Computed values

Compound; Symmetry; Case; Theory; Remark; Energy relative to the R3m ordering with 43% unlike pairs [meV per atom]
Hg3Zn4Te7; R3m; R3m order with 14% unlike pairs; LDA; doubtful: it includes the strain energy of another functional's geometry; 1.122
Al2Ga2BP5; R3m; R3m order with 14% unlike pairs; GGA-PBEsol; -; 1.004